Task: estimate the DFT (PBEsol) result for TiSi3C4 [P-4m2].
Answer: C13 138.3 GPa, C33 342.9 GPa, C44 74.87 GPa, Voigt-Reuss-Hill Poisson ratio ν_VRH 0.299, longitudinal sound speed in the polycrystalline material 9.854 km s⁻¹ and polycrystalline shear wave velocity 5.272 km s⁻¹

Task: estimate the DFT (PBEsol) result for tetragonal NiAu2Zn [P4/mmm].
Answer: C13 152.1 GPa, C33 204.4 GPa, C44 81.43 GPa, Voigt-Reuss-Hill Poisson ratio ν_VRH 0.363, longitudinal sound speed in the polycrystalline material 4.017 km s⁻¹ and polycrystalline shear wave velocity 1.864 km s⁻¹

Task: estimate the DFT (PBEsol) result for tetragonal ordered K0.5Na0.5LiTe [P4mm].
Answer: C13 16.53 GPa, C33 31.67 GPa, C44 9.95 GPa, Voigt-Reuss-Hill Poisson ratio ν_VRH 0.276, longitudinal sound speed in the polycrystalline material 3.380 km s⁻¹ and polycrystalline shear wave velocity 1.881 km s⁻¹

Task: estimate the HISS result for TiSiC2 [R3m].
Answer: C13 105.5 GPa, C33 436.8 GPa, C44 39.80 GPa and Voigt-Reuss-Hill Poisson ratio ν_VRH 0.321

Task: estimate the DFT (PBEsol) result for tetragonal RbNaSe [P4/nmm].
Answer: C13 16.04 GPa, C33 32.50 GPa, C44 10.11 GPa, Voigt-Reuss-Hill Poisson ratio ν_VRH 0.274, longitudinal sound speed in the polycrystalline material 3.246 km s⁻¹ and polycrystalline shear wave velocity 1.810 km s⁻¹

Task: estimate the DFT (PBEsol) result for tetragonal CrMoPt8 [P4/m].
Answer: C13 215.9 GPa, C33 392.8 GPa, C44 147.3 GPa, maximum atom-resolved spin moment 1.994 μ_B, Voigt-Reuss-Hill Poisson ratio ν_VRH 0.313 and longitudinal sound speed in the polycrystalline material 4.724 km s⁻¹

Task: estimate the DFT (PBEsol) result for Sc2NbZn [P4/mmm].
Answer: C13 81.35 GPa, C33 123.9 GPa, C44 63.39 GPa, Voigt-Reuss-Hill Poisson ratio ν_VRH 0.310, longitudinal sound speed in the polycrystalline material 5.159 km s⁻¹ and polycrystalline shear wave velocity 2.709 km s⁻¹

Q: What does DFT (PBEsol) give for Hf2ZnN [R-3m]?
A: The C13 is 103.7 GPa, the C33 is 231.7 GPa, the C44 is 90.62 GPa, the Voigt-Reuss-Hill Poisson ratio ν_VRH is 0.261, the longitudinal sound speed in the polycrystalline material is 4.732 km s⁻¹ and the polycrystalline shear wave velocity is 2.692 km s⁻¹.

Q: What does DFT (PBEsol) give for tetragonal ordered Hf0.5Zr0.5Zn [P4mm]?
A: The C13 is 90.26 GPa, the C33 is 158.3 GPa, the C44 is 69.30 GPa, the ħω_p (directional average) is 4.448 eV, the basal-plane Drude plasma energy ħω_p is 5.016 eV and the ħω_p,c is 3.005 eV.

Task: estimate the DFT (PBEsol) result for tetragonal CsZnTlF4 [I4mm].
Answer: C13 17.95 GPa, C33 39.59 GPa, C44 3.06 GPa and Voigt-Reuss-Hill Poisson ratio ν_VRH 0.361

Task: estimate the HSE06 hybrid DFT result for BaMgBiH [P4/nmm].
Answer: C13 21.76 GPa, C33 30.28 GPa, C44 27.98 GPa, Voigt-Reuss-Hill Poisson ratio ν_VRH 0.214, longitudinal sound speed in the polycrystalline material 3.201 km s⁻¹ and polycrystalline shear wave velocity 1.930 km s⁻¹

Q: What does BEEF-vdW give for tetragonal VMn2 [I4/mmm]?
A: The C13 is 150.4 GPa, the C33 is 435.7 GPa, the C44 is 99.83 GPa, the Voigt-Reuss-Hill Poisson ratio ν_VRH is 0.297, the longitudinal sound speed in the polycrystalline material is 7.245 km s⁻¹ and the polycrystalline shear wave velocity is 3.895 km s⁻¹.

Task: estimate the DFT (PBEsol) result for trigonal ordered Rb0.5Cs0.5ZnP [P-3m1].
Answer: C13 9.95 GPa, C33 60.88 GPa, C44 16.79 GPa, Voigt-Reuss-Hill Poisson ratio ν_VRH 0.221, longitudinal sound speed in the polycrystalline material 4.169 km s⁻¹ and polycrystalline shear wave velocity 2.495 km s⁻¹

Task: estimate the DFT (PBEsol) result for tetragonal Nb2Pb [I4/mmm].
Answer: C13 103.4 GPa, C33 240.9 GPa, C44 85.14 GPa, Voigt-Reuss-Hill Poisson ratio ν_VRH 0.281, longitudinal sound speed in the polycrystalline material 4.789 km s⁻¹ and polycrystalline shear wave velocity 2.642 km s⁻¹

Q: What does r2SCAN meta-GGA give for rhombohedral GeHfO3 [R3m]?
A: The C13 is 88.29 GPa, the C33 is 133.7 GPa, the C44 is 45.13 GPa, the Voigt-Reuss-Hill Poisson ratio ν_VRH is 0.332, the longitudinal sound speed in the polycrystalline material is 5.307 km s⁻¹ and the polycrystalline shear wave velocity is 2.662 km s⁻¹.

Q: What does DFT (PBEsol) give for tetragonal Ni2SnIn [P4/mmm]?
A: The C13 is 114.6 GPa, the C33 is 164.3 GPa, the C44 is 40.01 GPa, the Voigt-Reuss-Hill Poisson ratio ν_VRH is 0.382, the longitudinal sound speed in the polycrystalline material is 4.279 km s⁻¹ and the polycrystalline shear wave velocity is 1.873 km s⁻¹.

Task: estimate the DFT (PBEsol) result for MgSc2N [R-3m].
Answer: C13 23.83 GPa, C33 148.9 GPa, C44 36.63 GPa, ħω_p (directional average) 2.951 eV, basal-plane Drude plasma energy ħω_p 3.345 eV and ħω_p,c 1.939 eV

Q: What does DFT (PBEsol) give for rhombohedral ordered AlP0.6As0.4 [R3m]?
A: The C13 is 43.14 GPa, the C33 is 155.8 GPa, the C44 is 37.89 GPa, the Voigt-Reuss-Hill Poisson ratio ν_VRH is 0.273, the Vickers hardness predicted by an empirical model is 6.509 GPa and the longitudinal sound speed in the polycrystalline material is 6.863 km s⁻¹.

Task: estimate the DFT (PBEsol) result for tetragonal ordered In0.2Ga0.8N [I-4].
Answer: C13 140.3 GPa, C33 248.3 GPa, C44 132.4 GPa, Voigt-Reuss-Hill Poisson ratio ν_VRH 0.278, Vickers hardness predicted by an empirical model 13.86 GPa and longitudinal sound speed in the polycrystalline material 6.846 km s⁻¹

Q: What does AM05 give for tetragonal Ba5Sb2OS [P4/mmm]?
A: The C13 is 20.11 GPa, the C33 is 75.23 GPa, the C44 is 18.51 GPa, the Voigt-Reuss-Hill Poisson ratio ν_VRH is 0.254, the longitudinal sound speed in the polycrystalline material is 3.669 km s⁻¹ and the polycrystalline shear wave velocity is 2.108 km s⁻¹.

Q: What does HSE06 hybrid DFT give for KLi4NBr2 [R-3m]?
A: The C13 is 15.54 GPa, the C33 is 66.17 GPa, the C44 is 21.72 GPa, the Voigt-Reuss-Hill Poisson ratio ν_VRH is 0.269, the longitudinal sound speed in the polycrystalline material is 4.372 km s⁻¹ and the polycrystalline shear wave velocity is 2.459 km s⁻¹.

Task: estimate the DFT (PBEsol) result for rhombohedral ordered In0.25Al0.75P0.5Sb0.5 [R3m].
Answer: C13 34.42 GPa, C33 121.9 GPa, C44 27.59 GPa, Voigt-Reuss-Hill Poisson ratio ν_VRH 0.280, Vickers hardness predicted by an empirical model 4.846 GPa and longitudinal sound speed in the polycrystalline material 5.115 km s⁻¹

Task: estimate the HSE12s result for rhombohedral Al4NAs2P [R3m].
Answer: C13 52.17 GPa, C33 214.0 GPa, C44 41.56 GPa, Voigt-Reuss-Hill Poisson ratio ν_VRH 0.361, Vickers hardness predicted by an empirical model 4.364 GPa and longitudinal sound speed in the polycrystalline material 6.315 km s⁻¹

Task: estimate the WC result for rhombohedral potassium azide (KN3) [R-3m].
Answer: C13 16.10 GPa, C33 48.41 GPa, C44 2.71 GPa, Voigt-Reuss-Hill Poisson ratio ν_VRH 0.384, longitudinal sound speed in the polycrystalline material 3.823 km s⁻¹ and polycrystalline shear wave velocity 1.657 km s⁻¹

Q: What does HSE06 hybrid DFT give for hexagonal MnPd5 [P-62m] (remark: not the ground state)?
A: The C13 is 116.0 GPa, the C33 is 222.4 GPa, the C44 is 43.75 GPa, the maximum atom-resolved spin moment is 4.505 μ_B, the Voigt-Reuss-Hill Poisson ratio ν_VRH is 0.358 and the longitudinal sound speed in the polycrystalline material is 4.527 km s⁻¹.

Q: What does BEEF-vdW give for tetragonal RuRhPt2 [P4/mmm]?
A: The C13 is 189.5 GPa, the C33 is 352.1 GPa, the C44 is 150.7 GPa, the Voigt-Reuss-Hill Poisson ratio ν_VRH is 0.292, the longitudinal sound speed in the polycrystalline material is 4.922 km s⁻¹ and the polycrystalline shear wave velocity is 2.669 km s⁻¹.

Task: estimate the DFT (PBEsol) result for tetragonal Hf2PdCu [P4/mmm].
Answer: C13 135.9 GPa, C33 183.8 GPa, C44 50.74 GPa, ħω_p (directional average) 4.789 eV, basal-plane Drude plasma energy ħω_p 4.730 eV and ħω_p,c 4.904 eV

Q: What does DFT (PBEsol) give for TaCoIr2 [I-4m2]?
A: The C13 is 220.9 GPa, the C33 is 516.3 GPa, the C44 is 190.4 GPa, the Voigt-Reuss-Hill Poisson ratio ν_VRH is 0.282, the longitudinal sound speed in the polycrystalline material is 5.343 km s⁻¹ and the polycrystalline shear wave velocity is 2.943 km s⁻¹.

Task: estimate the rVV10 result for rhombohedral Ge4SF6 [R3].
Answer: C13 17.22 GPa, C33 23.33 GPa, C44 11.24 GPa and Voigt-Reuss-Hill Poisson ratio ν_VRH 0.328

Q: What does DFT (PBEsol) give for rhombohedral Al7P6As [R3m]?
A: The C13 is 45.73 GPa, the C33 is 162.4 GPa, the C44 is 39.44 GPa, the Voigt-Reuss-Hill Poisson ratio ν_VRH is 0.275, the Vickers hardness predicted by an empirical model is 6.759 GPa and the longitudinal sound speed in the polycrystalline material is 7.501 km s⁻¹.

Task: estimate the vdW-DF-cx result for CuCNSe [R3m].
Answer: C13 32.30 GPa, C33 165.9 GPa, C44 4.74 GPa, Voigt-Reuss-Hill Poisson ratio ν_VRH 0.386, longitudinal sound speed in the polycrystalline material 4.032 km s⁻¹ and polycrystalline shear wave velocity 1.735 km s⁻¹

Task: estimate the HSE06 hybrid DFT result for tetragonal TiPdAu [I4mm].
Answer: C13 135.0 GPa, C33 284.5 GPa, C44 77.26 GPa and Voigt-Reuss-Hill Poisson ratio ν_VRH 0.349